Calculated properties

| Compound | Space group | System | Functional | Remark | Result |
|---|---|---|---|---|---|
| BaAu2Sn | R-3m | - | SevenNet-0 (machine-learned potential) | - | C44 20.21 GPa; Voigt-Reuss-Hill Poisson ratio ν_VRH 0.368; aggregate compressional wave velocity VP 2.774 km/s; shear sound speed (polycrystalline) 1.268 km/s; Debye temperature from elastic wave velocities 139.3 K |
| orthorhombic ScGeSe₃ | Cmc2₁ | - | rev-vdW-DF2 | doubtful: it includes the strain energy of another functional's geometry | heat of formation -0.93 eV per atom |
| triclinic InAlCdGeSbAs₃ | P1 | - | evGW0@r2SCAN | - | calculated bandgap 0.90 eV |
| rhombohedral Ga₅InB₂P₈ | R3m | - | r2SCAN+SOC | - | calculated bandgap 0.21 eV |
| monoclinic Al₃GaP₂Sb₂ | Cm | - | GGA-PBEsol | - | volume per atom 24.3 Å^3/atom |
| monoclinic intermetallic TaVPd₁₀ | C2/m | - | GGA-PBEsol | - | heat of formation -0.32 eV per atom |
| rhombohedral ScGaAl₂N₄ (scandium gallium aluminum nitride) | R3m | ε_biax = +1.5% in the (0001) plane | SOGGA | - | E_strained − E_unstrained 6.006 meV atom⁻¹; mean biaxial stress (tension positive) 5.573 GPa |
| tetragonal intermetallic Zr₄AgGa | I422 | - | GGA-PBEsol | - | density of states N(E) averaged over approximately EF ± 0.4 eV 1.131 states/eV per atom |
| monoclinic Cs₃Ag₂AuCl₆ (cesium silver gold chloride) | C2/m | - | GGA-PBEsol | - | me* 0.65 m₀ |
| MgRh3B | Pm-3m | - | RPA@r2SCAN | - | heat of formation -0.37 eV per atom |
| VNi2Ga | P4/mmm | - | GGA-PBEsol | - | direction-averaged ρλ 6.798 10⁻¹⁶ Ω m²; in-plane ρλ product 6.439 10⁻¹⁶ Ω m²; c-axis resistivity–mean free path product 7.650 10⁻¹⁶ Ω m²; Voigt-Reuss-Hill Poisson ratio ν_VRH 0.329; aggregate compressional wave velocity VP 5.988 km/s; shear sound speed (polycrystalline) 3.022 km/s |
| B2 PdAl | Pm-3m | +1.12% shear strain between [110] and [001] | HSEsol | - | lowest zone-centre optic mode frequency (negative when imaginary) 231.0 cm^-1 |